Si vacancy (V_Si) near the SiO2/4H-SiC(1-100) interface, 3-C, 1-O bonded site in 4H-SiC, 0.2 Å from interface 2 | HISS (remark: one site in one model; shallow levels aren't counted; the defect moves or rebonds away from this site; a broken-symmetry spin state) | equilibrium defect charge at EF − EV = 0, referenced to the 4H-SiC valence band: 2 e | stable charge state for EF at the 4H-SiC conduction band minimum: -3 e
a C dangling bond (backed by three Si) with added Cl near the interface of Al2O3 on 4H-SiC(0001), 1.0 Å into the 4H-SiC from interface 2, the C face, (000-1), of 4H-SiC against Al2O3 | TASK (remark: one site in one model; shallow levels aren't counted; a lower structure may be missing; includes a wider rearrangement of the stack; involves a charge that breaks a bond of the interface's own; the carrier is trapped on other atoms nearby) | equilibrium defect charge at EF − EV = 0, referenced to the 4H-SiC valence band: 0.00 e | stable charge state for EF at the 4H-SiC conduction band minimum: -2 e